* FeCoNi₄ (space group Pmm2), (110) face, slab thickness = 4.0 Å: PBEsol surface energy 2.36 J m⁻²
* Y₂Pd₆B (space group R3̄m), (0001) face, slab thickness = 18.5 Å: PBEsol surface energy 1.43 J m⁻²
* SrRhGa (space group P4/nmm), (101) face, slab thickness = 7.5 Å: r²SCAN+SOC (remark: doubtful: it includes the strain energy of another functional's geometry) surface energy 1.01 J m⁻²
* Ba3Zn2Ge4 (space group C2/m), (001) surface, 8.9 Å film: PBEsol surface energy 0.74 J m⁻²
* Nb₄Ru₅Co (space group C2/m), (100) face, slab thickness = 13.3 Å: r2SCAN surface energy 2.77 J m⁻²
* In₃Ga₂As₄Sb (space group R3m), (112̄0) face, slab thickness = 4.2 Å: PET-OMat-S (machine-learned potential) surface energy 0.32 J m⁻²
* CdHg2SeTe2 (space group Cmc21), (100) surface, 13.5 Å film: LDA (remark: doubtful: it includes the strain energy of another functional's geometry) surface energy 0.29 J m⁻²
* Ga₅P₂As₂Sb (space group C2), (100) face, slab thickness = 8.9 Å: HISS (remark: doubtful: it includes the strain energy of another functional's geometry) surface energy 1.16 J m⁻²